First-principles data

Calculations on Bi8MnAl7(BO3)16 in C2 with r²SCAN yield an elastic shear modulus of 20 GPa and a tensile modulus of 49 GPa.
Calculations on TlMoF4 in No. 15 with r2SCAN+U yield an elastic shear modulus of 16 GPa and a tensile modulus of 41 GPa.
With r2SCAN+rVV10, we obtain for MgHg3S4 in P-43m an elastic shear modulus of 14 GPa and a tensile modulus of 40 GPa.
Calculations on Sr2CrMoO6 in No. 225 with r²SCAN yield an elastic shear modulus of 102 GPa and a tensile modulus of 259 GPa.